We ran rev-vdW-DF2 on H2 adsorbed on Ni/Si-terminated NiSi(111) precovered with 6.9 Cl per nm² (1.16 nm² cell) and found that its q_ads (Bader) is -0.01 e, its adsorption-induced work function change is 0.00 eV and its top harmonic vibrational frequency of the adsorbed species is 4274 1/cm. When CH3O(ads) on O-precovered Ru(0001) with an O areal density of 5.9 × 10^14 cm⁻² (A = 1.02 nm²) is calculated with rev-vdW-DF2, the q_ads (Bader) is -0.40 e, the adsorption-induced work function change is -0.64 eV and the top harmonic vibrational frequency of the adsorbed species is 3028 1/cm. When SiHI2 adsorbed on Ru/Si-terminated CsCl-type RuSi(110) precovered with 5.1 I per nm² (0.97 nm² cell) is calculated with rev-vdW-DF2, the q_ads (Bader) is 0.11 e, the adsorption-induced work function change is -0.06 eV and the top harmonic vibrational frequency of the adsorbed species is 1584 1/cm. We ran rev-vdW-DF2 on COOH on the (110) surface of molybdenum precovered with 1.8 CH2CHCHCH2 species per nm² (A = 1.12 nm²) (remark: the layer has a lower arrangement that the search missed) and found that its q_ads (Bader) is -1.10 e, its adsorption-induced work function change is -0.06 eV and its top harmonic vibrational frequency of the adsorbed species is 3435 1/cm. We ran r²SCAN+rVV10 on aniline adsorbed on clean Cu(110) (undissociated, 0.93 molecules/nm²) and found that its adsorbate net charge from Bader analysis is -0.05 e and its work function change upon adsorption is -1.19 eV. We ran rev-vdW-DF2 on H* on Si-terminated PtSi(011), axes b < a < c, pre-covered by 3.8 CH3*/nm² (A = 1.58 nm²) and found that its q_ads (Bader) is -0.63 e, its adsorption-induced work function change is -0.02 eV and its top harmonic vibrational frequency of the adsorbed species is 2040 1/cm. When SiH2(NEt2)2 adsorbed on fluorinated bixbyite In2O3(111), with 3.4 bridging F per nm² (undissociated, 0.56 molecules/nm²) is calculated with r²SCAN+rVV10 (remark: at best metastable, as a reacted form is lower in r2SCAN+rVV10; a bond of the surface opens), the adsorbate net charge from Bader analysis is 0.40 e and the vacuum-level change caused by the adsorbate is -0.57 eV. We ran rev-vdW-DF2 on AlH(CH3) on the Al/Ni-terminated (110) surface of NiAl at an initial CH2CHCH2 coverage of 3.2 nm⁻² (A = 0.94 nm²) and found that its q_ads (Bader) is 0.53 e, its adsorption-induced work function change is 0.02 eV and its top harmonic vibrational frequency of the adsorbed species is 3005 1/cm.